Computed values

With B3LYP-D4/C-PCM, we obtain for the second transition state in the aqueous cleavage of the Si-N bond of Si(NH2)2F-NH2 (a cluster model of silicon nitride) by acid hydrolysis with H3O⁺ (3 further explicit waters, etchant at 1 mol/L, associative path; at this point: H transfer) a Si-N distance (bond to the leaving group) of 1.978 Å and a magnitude of the imaginary frequency of 569 cm-1.
With B3LYP-D4/C-PCM, we obtain for the first intermediate in the H3PO4-assisted hydrolysis of the Si-N bond of the silicon nitride cluster model Si(NH2)3-NHSi(OH)3 in aqueous solution (3 further explicit waters, etchant at 1 mol/L, associative path; at this point: adduct) a Si-N distance (bond to the leaving group) of 1.734 Å, a Si-O distance (new bond) of 1.802 Å and an angle between the new bond and the bond to the leaving group of 89 degrees.
Calculations on the second intermediate in the aqueous cleavage of the Si-N bond of SiF3-NHSiH3 (a cluster model of silicon nitride) by water (helped by H2PO4⁻) (3 further explicit waters, etchant at 1 mol/L, associative path; at this point: adduct) with B3LYP-D4/C-PCM yield a Si-N distance (bond to the leaving group) of 1.938 Å, a Si-O distance (new bond) of 1.648 Å and an angle between the new bond and the bond to the leaving group of 86 degrees.
With B3LYP-D4/C-PCM, we obtain for the third intermediate in the aqueous cleavage of the Si-N bond of SiF3-NHSiH3 (a cluster model of silicon nitride) by water (helped by NH3) (3 further explicit waters, etchant at 1 mol/L, associative path; at this point: adduct) a Si-N distance (bond to the leaving group) of 1.965 Å, a Si-O distance (new bond) of 1.629 Å and an angle between the new bond and the bond to the leaving group of 90 degrees.
With B3LYP-D4/C-PCM, we obtain for the first intermediate in the aqueous cleavage of the Si-N bond of Si(NH2)2(OH)-NHSiH3 (a cluster model of silicon nitride) by water (helped by F⁻) (3 further explicit waters, etchant at 1 mol/L, associative path; at this point: adduct) a Si-N distance (bond to the leaving group) of 1.747 Å.
With B3LYP-D4/C-PCM, we obtain for the first transition state of the Si-N bond-breaking wet-etch reaction between aqueous H<sub>3</sub>PO<sub>4</sub> and Si(NHSiH<sub>3</sub>)<sub>2</sub>(NH<sub>2</sub>)-NH<sub>2</sub> (SiN_x cluster model) (3 further explicit waters, etchant at 1 mol/L, associative path; at this point: Si-O forms and H transfer) a Si-N distance (bond to the leaving group) of 1.875 Å, a magnitude of the imaginary frequency of 37 cm-1, a Si-O distance (forming bond) of 2.835 Å and an angle between the forming bond and the bond to the leaving group of 169 degrees.
Calculations on the third transition state in the aqueous cleavage of the Si-N bond of Si(NH2)3-N(SiH3)2 (a cluster model of silicon nitride) by F⁻ with NH4⁺ (3 further explicit waters, etchant at 1 mol/L, its parts already together, associative path; at this point: Si-F forms) with B3LYP-D4/C-PCM yield a Si-N distance (bond to the leaving group) of 1.786 Å, a magnitude of the imaginary frequency of 141 cm-1, a Si-F distance (forming bond) of 2.291 Å and an angle between the forming bond and the bond to the leaving group of 173 degrees.
With B3LYP-D4/C-PCM, we obtain for the fourth transition state in the aqueous cleavage of the Si-N bond of Si(OSiH3)2(OH)-NHSiH3 (a cluster model of silicon oxynitride) by water (3 further explicit waters, in pure water, associative path; at this point: Si-N breaks) a Si-N distance (bond to the leaving group) of 2.505 Å and a magnitude of the imaginary frequency of 127 cm-1.